Computed values

Nb2Ru3Al (P4/mmm), (110) surface, 6.6 Å film by r2SCAN+D3(BJ)+SOC -> electron work function 4.6 eV
AuTi, thin (100)-oriented layer, ~14 Å thick by r²SCAN (remark: doubtful) -> electron work function 4.3 eV
Ag2In5Sn (Cm), (010) surface, 6.4 Å film by GGA-PBEsol -> electron work function 4.1 eV
Zn2MgSrGe2, thin (11-20)-oriented layer, approximately 9 Å thick, indexed in the unit cell of the ordered structure by MS1 -> electron work function 3.2 eV
AgMgSr, thin (100)-oriented layer, around 9 Å in thickness, indices relative to the ordered structure's axes, outermost Ag exchanged for Cd by GGA-PBEsol -> electron work function 3.1 eV
ordered Cs0.75Na0.25Te (Immm), (010)-oriented surface, 16.1 Å slab by r2SCAN+D3(BJ) -> electron work function 3.5 eV
AgYLaCa (P4mm), (110)-oriented surface, 7.7 Å slab by GGA-PBEsol -> electron work function 3.0 eV
AlCuNiTi (F-43m), (110)-oriented surface, 8.3 Å slab by GGA-PBEsol -> electron work function 4.4 eV
HfNbTi2O8 (Cmmm), (010) surface, 10.0 Å film by GGA-PBEsol (remark: doubtful) -> electron work function 4.6 eV
SnHgCa (P6_3mc), (10-10)-oriented surface, 16.6 Å slab by r2SCAN+SOC -> electron work function 4.2 eV
SnPdRh2 (I4/mmm), (100)-oriented surface, 8.1 Å slab by r2SCAN+rVV10 -> electron work function 4.8 eV
PtY2Te, thin (11-20)-oriented layer, around 10 Å in thickness, indices relative to the ordered structure's axes, outermost Pt exchanged for Ir by r²SCAN -> electron work function 3.5 eV